Ta2Zr2GeSi in P4mm by DFT (PBEsol) (remark: without LO-TO splitting) -> highest zone-center phonon 380 cm⁻¹
MnCuGa in P63/mmc, no. 194, +2.4% biaxial strain in the (11-20) plane, other dimensions held by HSEsol -> theoretical band gap 0.00 eV